First-principles data

Q: What does MACE-MPA-0 (machine-learned potential) give for a (10-10)-oriented surface of AlNb2C MAX phase (P6_3/mmc) (slab thickness = 10.8 Å)?
A: The surface energy is 2.56 J/m².

Q: What does PBEsol give for C substituting for N (site 3 of 4) in Sc5InN6 (P2/m) (1 in 12) (remark: doubtful: it includes the strain energy of another functional's geometry)?
A: The substitution energy is 4.09 eV.